Within DFT-LDA, AgLiNbO<sub>6</sub>Ta (No. 146) (remark: doubtful) is found to have a directionally averaged hole effective mass (harmonic mean) of 1.913 m₀.
Ca<sub>2</sub>HfOS<sub>3</sub> (No. 71) was studied in LAK, where its directionally averaged hole effective mass (harmonic mean) equals 0.604 m₀.